First-principles data

Hg2SeS (P1) by r²SCAN+D3(BJ) => average nearest-neighbor distance around S (CN = 2) 2.394 Å
Ga2AlAsS3 (Cm) by HSE06 => average nearest-neighbor distance around S (CN = 2) 2.284 Å
PbB2SO2F2 (Cm, no. 8) by r²SCAN+rVV10 (remark: doubtful) => average nearest-neighbor distance around S (CN = 2) 2.004 Å
Al2Te2S (P1, no. 1) by r²SCAN => average nearest-neighbor distance around S (CN = 2) 2.335 Å
KAgZn3S4 (Cm, no. 8) by HSE06 => average nearest-neighbor distance around S (CN = 2) 2.348 Å